DFT results

Calculations on a (110) slab of V5RuFe4 [P4/mmm] (film thickness 8.1 Å) with r2SCAN (remark: doubtful) yield an average DOS within approximately ±0.2 eV of the Fermi level of 0.993 states/eV per atom, a spin polarisation of the electronic states near the Fermi level of -19.14 % and a largest on-site spin moment of 2.686 μB. With PET-MAD-S 1.6 (machine-learned potential), we obtain for a (010) slab of Ba2GaSnAs [P21/m] (film thickness 6.9 Å) a γ_surf of 0.7 J m⁻². Calculations on BaLaPSe [R3m] with HSE06 yield a calculated VBM–CBM gap of 1.5 eV. Calculations on a (100) slab of SrAu2ZnSn [I-4m2] (film thickness 11.0 Å) with PET-OMAD-S (machine-learned potential) yield a γ_surf of 0.8 J m⁻². With SOGGA, we obtain for P substituting for N (next to 6 Ta) in Ta2WMoN4 [P3m1] (1 in 16) (remark: doubtful: it includes the strain energy of another functional's geometry) a ΔE_sub of 3.4 eV. With HSE06, we obtain for NbIr [P21/m] (remark: doubtful: it includes the strain energy of another functional's geometry) a formation energy from the elements of -0.7 eV atom⁻¹. With AM05, we obtain for a neutral Pd vacancy (site 2 of 5) in ZrPd14In [P4/mmm] (32-atom cell) an average DOS within approximately ±0.4 eV of the Fermi level of 1.072 states/eV per atom. With PBEsol, we obtain for a neutral vacancy on the gallium sublattice (14-fold site) in Co5Ga3 [Cmmm] (32-atom simulation cell) an average DOS within approximately ±0.4 eV of the Fermi level of 1.053 states/eV per atom, a spin polarisation of the electronic states near the Fermi level of -45.00 %, a net spin magnetisation per cell of 16.28 μB and a largest on-site spin moment of 1.790 μB. Calculations on a neutral Rh vacancy (site 3 of 3) in La2Rh4InSn3 [P-4m2] (30-atom cell) with r2SCAN yield a mean outward displacement of first-shell atoms from the defect site of -0.094 Å and a maximum atomic displacement in the host lattice of 0.153 Å. With PET-OMAD-S+D3(BJ) (machine-learned potential), we obtain for a two-dimensional crystal of WMo2SSe5 [Cm] (1 layer thick) a formation energy from the elements of -0.6 eV atom⁻¹. With PBEsol, we obtain for MnFe4Ni2Ga [Amm2] (remark: doubtful) a net magnetization of 0.7 μ_B/atom. Calculations on a lead-for-tin substitution in ZrRhSn [P-62c] (1-in-12 replacement) with PBEsol yield an average DOS within approximately ±0.4 eV of the Fermi level of 0.416 states/eV per atom. Calculations on SrCo4RhP2 [Immm] with PET-OMat-S (machine-learned potential) yield a bulk elastic modulus of 126 GPa. With PBEsol, we obtain for a (11-20) slab of Au3Cu [R-3m] (film thickness 7.1 Å) a γ_surf of 1.3 J m⁻². Calculations on a (100) slab of IrCu [C2/m] (film thickness 4.3 Å) with MS-B86bl yield an average DOS within approximately ±0.2 eV of the Fermi level of 1.546 states/eV per atom. Calculations on the (010) surface of Cs2Cd2SPo2 [C2/m] (9.4 Å film) with HSE06 yield an electron affinity χ of 2.9 eV.